[r2SCAN + SOC] CuZnGaSe3 in Cm, holes (remark: The undoped crystal's own electrons and holes change the coefficient by 10 μV/K or more up to 10¹⁸ per cm³ at 600 K and up to 10¹⁹ at 900 K, and the second set's often at heavier doping and lower temperature too. Those values, of which some even have their sign reversed, hang on the gap, and on giving electrons and holes the same relaxation time. r2SCAN usually makes a gap too narrow. HSE06 gives these bands a gap of 1.17 eV): Seebeck coefficient α for a doping density of 1e+18/cm³ at 300 K = 552 uV/K, Seebeck coefficient α for a doping density of 1e+19/cm³ at 300 K = 354 uV/K, Seebeck coefficient α for a doping density of 1e+20/cm³ at 300 K = 166 uV/K, Seebeck coefficient α for a doping density of 1e+21/cm³ at 300 K = 31 uV/K